Within r2SCAN, rhombohedral Al₇PN₂Sb₄ in R3m, no. 160 is found to have a formation energy of -0.2 eV/atom.

Within rev-vdW-DF2, monoclinic HfSTe in P2/m, no. 10 is found to have a formation energy of -1.3 eV/atom.

orthorhombic LiNaTa₂O₆ in Amm2, no. 38 was studied in PBEsol, where its formation energy equals -2.7 eV/atom.

PbSi4C4Sn in Cm was studied in LDA (remark: doubtful: it includes the strain energy of another functional's geometry), where its formation energy equals 0.5 eV/atom.

rhombohedral In₃Al₂N₂Sb₃ in R3m, no. 160 was studied in LDA (remark: doubtful: it includes the strain energy of another functional's geometry), where its formation energy equals 0.0 eV/atom.

monoclinic HfTi₄N in C2/c, no. 15 was studied in PBEsol, where its formation energy equals -0.7 eV/atom.

trigonal In₂Sn₇ in P3̄1m, no. 162 was studied in r2SCAN, where its formation energy equals 0.2 eV/atom.

VZrS2Se2 in P-3m1 was studied in rev-vdW-DF2, where its formation energy equals -1.2 eV/atom.